Calculated properties

HfAg$_3$Te$_4$ (P$\bar{4}$3m)
functional: r2SCAN+rVV10
mean Bader charge (Ag): 0.01 e
mean Bader charge (Hf): 1.73 e
mean Bader charge (Te): -0.44 e